Computed values

With r2SCAN, we obtain for triclinic CoMg2Y (P-1) a modulus of elasticity in shear of 18.8 GPa, a Young modulus of 50.0 GPa, a ν of 0.33, a density ρ of 3.81 g/cm3, a hydrostatic bulk modulus of 48.5 GPa and a universal anisotropy factor AU of 5.0.